First-principles data

* orthorhombic VRbOF₃ (Pbam, orthorhombic): r2SCAN+U number of electrons in occupied 4p states per Rb atom 6.0, occupied Rb 4p band center relative to the valence band maximum -9.47 eV, number of electrons in occupied 3d states per V atom 2.9, occupied V 3d band center relative to the valence band maximum -3.23 eV, number of electrons in occupied 2p states per O atom 4.6, occupied O 2p band center relative to the valence band maximum -3.04 eV
* cubic Co₄VZr (F4̄3m, cubic): DFT (r2SCAN) real relative permittivity (n² − k²) at 633 nm -4.5, absorptive part ε2 of the complex permittivity for 633 nm light 25